{"compound": "ZrSn", "space_group": "No. 225", "method": "r2SCAN meta-GGA", "density [g/cm³]": 6.99, "cohesive energy [eV/atom]": 4.90, "states at Fermi level [per eV per atom]": 0.24}
{"compound": "ordered GeTe0.75Se0.25", "space_group": "No. 13", "method": "r2SCAN+rVV10", "density [g/cm³]": 6.04, "energy above competing phases [meV/atom]": 60, "cohesive energy [eV/atom]": 3.36}
{"compound": "ZrBi", "space_group": "No. 63", "method": "r2SCAN+rVV10", "density [g/cm³]": 9.96, "energy above competing phases [meV/atom]": -50, "cohesive energy [eV/atom]": 4.77, "states at Fermi level [per eV per atom]": 0.60}
{"compound": "Ca2InN", "space_group": "No. 194", "method": "r2SCAN meta-GGA", "density [g/cm³]": 3.77, "energy above competing phases [meV/atom]": 61, "cohesive energy [eV/atom]": 3.62, "states at Fermi level [per eV per atom]": 0.32, "lab value": "Ca2InN (orthorhombic): density = 3.915 g/cm³ (single crystal, 160 K, X-ray density from lattice parameters)"}
{"compound": "LaIr4Ge6", "space_group": "No. 121", "method": "r2SCAN meta-GGA", "density [g/cm³]": 11.15, "energy above competing phases [meV/atom]": 32, "cohesive energy [eV/atom]": 5.60, "states at Fermi level [per eV per atom]": 0.20}
{"compound": "ordered Hf0.5Zr0.5Zn", "space_group": "No. 225", "method": "r2SCAN meta-GGA", "density [g/cm³]": 9.24, "energy above competing phases [meV/atom]": 19, "cohesive energy [eV/atom]": 4.03, "states at Fermi level [per eV per atom]": 0.18}
{"compound": "K2PtTe2", "space_group": "No. 71", "method": "r2SCAN meta-GGA", "density [g/cm³]": 5.37, "energy above competing phases [meV/atom]": -45, "cohesive energy [eV/atom]": 3.35}
{"compound": "Pu2Sn", "space_group": "P63/mmc", "method": "r2SCAN meta-GGA", "density [g/cm³]": 12.11, "energy above competing phases [meV/atom]": -4, "cohesive energy [eV/atom]": 3.84, "states at Fermi level [per eV per atom]": 2.34}
{"compound": "WAl", "space_group": "No. 227", "method": "r2SCAN meta-GGA", "density [g/cm³]": 11.64, "energy above competing phases [meV/atom]": 78, "cohesive energy [eV/atom]": 5.85, "states at Fermi level [per eV per atom]": 0.18}
{"compound": "RuIr3", "space_group": "No. 139", "method": "r2SCAN meta-GGA", "density [g/cm³]": 20.08, "energy above competing phases [meV/atom]": 4, "cohesive energy [eV/atom]": 6.93, "states at Fermi level [per eV per atom]": 0.83}
{"compound": "HfSiAs", "space_group": "P4/nmm", "method": "r2SCAN meta-GGA", "density [g/cm³]": 8.82, "energy above competing phases [meV/atom]": 21, "cohesive energy [eV/atom]": 5.38, "states at Fermi level [per eV per atom]": 0.30}
{"compound": "Er2Pd5Au5", "space_group": "No. 12", "method": "r2SCAN meta-GGA", "density [g/cm³]": 14.81, "energy above competing phases [meV/atom]": 14, "states at Fermi level [per eV per atom]": 0.29}
{"compound": "L12 HoAl3", "method": "r2SCAN meta-GGA", "density [g/cm³]": 5.44, "energy above competing phases [meV/atom]": 9, "states at Fermi level [per eV per atom]": 0.27, "lab value": "density = 5.324 g/cm³ (cubic, X-ray density)"}
{"compound": "Ba2Hf3Nb4O18", "space_group": "No. 14", "method": "r2SCAN meta-GGA", "density [g/cm³]": 6.60, "energy above competing phases [meV/atom]": 33, "cohesive energy [eV/atom]": 7.02}
{"compound": "GdNi5", "space_group": "No. 191", "method": "r2SCAN meta-GGA", "density [g/cm³]": 9.34, "energy above competing phases [meV/atom]": -30, "cohesive energy [eV/atom]": 4.82, "states at Fermi level [per eV per atom]": 0.71, "lab value": "density = 9.07 g/cm³ (CaCu5 type, X-ray density from lattice constants)"}
{"compound": "anatase TiO2", "space_group": "I41/amd", "method": "r2SCAN+rVV10", "density [g/cm³]": 3.91, "energy above competing phases [meV/atom]": 7, "cohesive energy [eV/atom]": 6.91, "lab value": "density = 3.894 g/cm³ (anatase, 298 K, X-ray density from lattice parameters), cohesive energy = 6.5625 eV per atom (anatase, 0 K)"}
{"compound": "LaNiAg", "space_group": "Cmcm", "method": "r2SCAN meta-GGA", "density [g/cm³]": 7.96, "energy above competing phases [meV/atom]": 19, "cohesive energy [eV/atom]": 4.09, "states at Fermi level [per eV per atom]": 0.72}
{"compound": "Ba4GeP4", "space_group": "No. 218", "method": "r2SCAN+rVV10", "density [g/cm³]": 4.41, "energy above competing phases [meV/atom]": -5, "cohesive energy [eV/atom]": 4.17}
{"compound": "YWC2", "space_group": "No. 62", "method": "r2SCAN meta-GGA", "density [g/cm³]": 9.46, "energy above competing phases [meV/atom]": 7, "cohesive energy [eV/atom]": 7.22, "states at Fermi level [per eV per atom]": 0.28}
{"compound": "K4P3", "space_group": "No. 63", "method": "r2SCAN meta-GGA", "density [g/cm³]": 1.97, "energy above competing phases [meV/atom]": -1, "cohesive energy [eV/atom]": 2.46}
{"compound": "Sr3Ta2O8", "space_group": "No. 15", "method": "r2SCAN meta-GGA", "density [g/cm³]": 6.29, "energy above competing phases [meV/atom]": 68, "cohesive energy [eV/atom]": 6.63}
{"compound": "MnNb31N32", "space_group": "No. 221", "method": "r2SCAN meta-GGA", "density [g/cm³]": 8.24, "energy above competing phases [meV/atom]": 245, "cohesive energy [eV/atom]": 6.62, "states at Fermi level [per eV per atom]": 0.49}
{"compound": "Ba3PtO4", "space_group": "P4/mbm", "method": "r2SCAN+rVV10", "density [g/cm³]": 7.46, "energy above competing phases [meV/atom]": 128, "cohesive energy [eV/atom]": 5.28}
{"compound": "Ti6O", "space_group": "No. 163", "system": "no spin", "method": "r2SCAN meta-GGA", "density [g/cm³]": 4.73, "cohesive energy [eV/atom]": 5.31, "states at Fermi level [per eV per atom]": 0.529}
{"compound": "Cu2HfSe3", "space_group": "No. 12", "method": "r2SCAN meta-GGA", "density [g/cm³]": 7.21, "energy above competing phases [meV/atom]": -2, "cohesive energy [eV/atom]": 4.50}
{"compound": "K2HgO2", "space_group": "I4/mmm", "method": "r2SCAN meta-GGA", "density [g/cm³]": 4.86, "energy above competing phases [meV/atom]": -224, "cohesive energy [eV/atom]": 2.77}
{"compound": "SrInP", "space_group": "No. 129", "method": "rev-vdW-DF2", "density [g/cm³]": 4.52, "energy above competing phases [meV/atom]": 27, "states at Fermi level [per eV per atom]": 0.26}
{"compound": "zinc metavanadate (ZnV2O6)", "space_group": "No. 2", "method": "r2SCAN+U", "density [g/cm³]": 4.36, "energy above competing phases [meV/atom]": 10, "lab value": "ZnV2O6 (C2): density = 4350 kg/m³, or 4.35 g/cm³"}
{"compound": "LuNiP", "space_group": "No. 194", "method": "r2SCAN meta-GGA", "density [g/cm³]": 9.23, "energy above competing phases [meV/atom]": -71, "cohesive energy [eV/atom]": 5.41, "states at Fermi level [per eV per atom]": 0.38}
{"compound": "Ba5Rh2", "space_group": "No. 15", "method": "r2SCAN meta-GGA", "density [g/cm³]": 5.41, "energy above competing phases [meV/atom]": 49, "cohesive energy [eV/atom]": 3.18, "states at Fermi level [per eV per atom]": 0.68}
{"compound": "CNSOF5", "space_group": "No. 2", "method": "r2SCAN+rVV10", "density [g/cm³]": 2.55, "energy above competing phases [meV/atom]": 264, "cohesive energy [eV/atom]": 3.88}
{"compound": "Fe2Al", "space_group": "No. 164", "method": "r2SCAN meta-GGA", "density [g/cm³]": 6.23, "energy above competing phases [meV/atom]": -23, "cohesive energy [eV/atom]": 4.53, "states at Fermi level [per eV per atom]": 0.37}